Computed values

## Rb₂NiH₄ [I4/mmm, #139]
PET-OMat-S (machine-learned potential) results
lowest optical phonon frequency at Γ (imaginary shown as negative): 66.31 1/cm

## Ca₃TaN₃ [Cmcm, #63], neutral Ta interstitial (Taᵢ), 28-atom cell, from the pure elements
PBEsol results
defect formation energy: 5.03 eV

## ZrPdSn(010) surface [Pnma, #62], 6.8 Å film
vdW-DF3-opt2 results
WF: 4.59 eV

## MoCuAl₁₀ [P1̄, #2], neutral missing Al atom (VAl) (next to 10 Al, 1 Cu and 1 Mo), 36-atom cell, from the pure elements
PET-MAD-S 1.6 (machine-learned potential) results
defect formation energy: 0.69 eV

## VMoSi(101̄0) surface [P6̄2m, #189], 17.2 Å film
HSE06 results
remark: doubtful: it includes the strain energy of another functional's geometry
specific surface energy: 2.65 J m-2

## CdZn₅O₆ [P31m, #157], neutral antisite Cd on the Zn sublattice (CdZn) (site 1 of 2), 36-atom cell
r2SCAN results
calculated largest gap near EF: 0.813 eV
calculated HOMO-LUMO gap: 0.813 eV

## FrRbK₂Cl₄ [P2/m, #10]
MS1 results
formation energy from the elements: -2.06 eV per atom

## La2RhSi3 [P6/mmm], neutral Si interstitial, 24-atom cell
HSE06 results
D(E) averaged from about 0.4 eV below to about 0.4 eV above EF: 0.300 states/eV per atom

## Ag₂In₂GeO₆(010) surface [C2/m, #12], 9.5 Å film
r2SCAN+D3(BJ)-ATM results
ionization energy: 4.64 eV

## La₃Pt₄Zn₄ [C2/m, #12], Ga incorporated on the Zn sublattice (GaZn), 1 in 12
HSE06 results
D(E) averaged from about 0.4 eV below to about 0.4 eV above EF: 0.433 states/eV per atom

## Cr3Al4 [I4/mmm], neutral Cr vacancy (8-fold site), 35-atom cell
PBEsol+SOC results
D(E) averaged from about 0.4 eV below to about 0.4 eV above EF: 0.647 states/eV per atom
net μ_spin per cell: 7.789 μB
largest local magnetic moment (spin contribution): 1.918 μB
maximum absolute site-resolved orbital moment m_orb: 0.006 μB

## PtPd₃Te₈ [C2/m, #12], neutral antisite Pt on the Pd sublattice (PtPd) (site 1 of 2), 36-atom cell
HISS results
D(E) averaged from about 0.4 eV below to about 0.4 eV above EF: 0.327 states/eV per atom

## NaNiAsO₄ [R3̄, #148], Cl incorporated on the O sublattice (ClO) (3-fold site), 1 in 24
HISS results
calculated largest gap near EF: 2.390 eV
calculated HOMO-LUMO gap: 2.390 eV
net μ_spin per cell: 11 μB
largest local magnetic moment (spin contribution): 1.778 μB

## Mg₂AgAuO₄ [Cmmm, #65]
WC results
remark: doubtful: it includes the strain energy of another functional's geometry
formation energy from the elements: -1.37 eV per atom

## PdNi₅(101̄0) surface [P3̄m1, #164], 4.4 Å film
PBEsol results
net spin moment: 0.67 Bohr magnetons per atom

## RbSb [P2₁2₁2₁, #19]
HSE06 results
calculated largest gap near EF: 1.093 eV
calculated HOMO-LUMO gap: 1.093 eV
measured: band gap = 0.88 eV

## Al₂Ga₄Te₃S₃ [Cm, #8]
PBEsol+D3 results
remark: doubtful: it includes the strain energy of another functional's geometry
formation energy from the elements: -0.53 eV per atom

## Nb₈W₂Mo [C2/m, #12]
PBEsol results
shortest interatomic distance d_min: 2.756 Å

## Fe₃Pt₂Ni [P4/mmm, #123]
HSE06 results
remark: doubtful: it includes the strain energy of another functional's geometry
formation energy from the elements: -0.39 eV per atom

## Ba2Au5Sb2As [P-4m2]
MS0 results
remark: doubtful
D(E) averaged from about 0.4 eV below to about 0.4 eV above EF: 0.298 states/eV per atom

## Nb4O5 [P42/nmc]
PBEsol results
D(E) averaged from about 0.4 eV below to about 0.4 eV above EF: 0.312 states/eV per atom

## IrNi₅(010) surface [Cm, #8], 3.8 Å film
PBEsol results
D(E) averaged from about 0.2 eV below to about 0.2 eV above EF: 1.703 states/eV per atom
spin polarization P close to the Fermi level: -53.48 %
largest local magnetic moment (spin contribution): 0.855 μB

## LiNbO2 [P63/mmc]
TM results
calculated largest gap near EF: 1.723 eV
calculated HOMO-LUMO gap: 1.723 eV

## Sc₂Ni₂GaSi [C2/m, #12]
r2SCAN results
D(E) averaged from about 0.4 eV below to about 0.4 eV above EF: 0.652 states/eV per atom
ΔE_mix vs. Imma ScNiGa and Imma ScNiSi: 8.953 meV per atom